Calculated properties

DFT (r2SCAN) predicts that rutile TiO2 (P42/mnm) has a bulk modulus K of 235 GPa. In experiments on TiO2 (P42/mnm), the bulk modulus is 216 GPa (rutile). DFT (r2SCAN) predicts that La₂NiP₂(101̄4) (P6₃/mmc) (non-spin-polarized) has a workfunction of 3.10 eV. r²SCAN+rVV10 gives Zn₂Sn₂As₃P (C2) a bulk modulus K of 68 GPa. DFT (r2SCAN) gives Hf₃ZrO (C2/m) a mass per unit volume of 11.54 g cm⁻³, a decomposition energy (negative if stable) of 23 meV per atom, a cohesive energy of 6.70 eV atom⁻¹ and an electronic density of states at the Fermi level N(EF) of 0.48 per eV per atom. DFT (r2SCAN) gives NdCu₄Be(112̄1) (P6̄m2) a γ_surf of 1.41 J/m2. r²SCANh predicts that rocksalt calcium oxide (Fm3̄m) has a static dielectric constant κ of 13.4. In the lab, it shows a static permittivity of 11.8 (283 K, at 2 MHz). r²SCAN+rVV10 gives indium(I) sulfide (In₂S) (R3̄m) a net magnetic moment μ of 0.00 Bohr magnetons per atom. harmonic phonons in HSE06 (as a correction to r²SCAN's) gives Mg2CdZnS4 (I-42m) a mean phonon wavenumber at the HSE06 level of 220 cm⁻¹, a vibrational zero-point energy (ZPE) with the HSE06 hybrid functional of 40.9 meV per atom, a wavenumber of the softest cell-doubling phonon with the HSE06 hybrid functional (negative when imaginary) of 55 cm⁻¹, a highest HSE06 phonon frequency of 403 cm⁻¹ and a HSE06-calculated single-axis √⟨u²⟩ of Zn at T = 0 K of 0.04841 Å. r²SCAN+U gives CuFeGaO₄ (Imma) a computed band gap Eg of 0.81 eV. DFT (r2SCAN) gives InAsO3 (Pnma) (temperature: 300) a largest eigenvalue of κ_lat (r2SCAN, phonon BTE, T = 300 K) of 8.60 W/m-K, a direction-averaged phonon thermal conductivity of the isotopically pure crystal at 300 K from the Boltzmann transport equation with r2SCAN of 8.18 W/m-K, a proportion of heat-carrying phonon scattering due to four-phonon interactions in an r2SCAN BTE calculation at 300 K of 3.8 %, a Λ50 at 300 K (phonon BTE, r2SCAN) of 40.9 nm, a lattice thermal conductivity κa at 300 K from r2SCAN BTE calculations of 7.48 W/m-K and a r2SCAN lattice thermal conductivity κL in the b direction at 300 K from the phonon Boltzmann equation of 8.38 W/m-K. DFT (r2SCAN) gives chromium titanium aluminum carbide (TiCr₂AlC₂) (P6₃/mmc) a G-modulus of 136 GPa and a modulus of elasticity of 321 GPa. In the lab, TiCr2AlC2 (P63/mmc) shows a shear modulus of 133 GPa (ceramic) and a Young's modulus of 315 GPa (ceramic). hybrid DFT (HSE06) gives α-lanthanum metaborate a computed smallest direct gap of 7.34 eV, a computed electronic band gap Eg with SOC included of 7.34 eV, a mass per unit volume of 4.20 g cm⁻³ and a decomposition energy (negative if stable) of 8 meV per atom. Measurements on it find a density of 4.219 g/cm³ (single crystal, calculated from X-ray cell).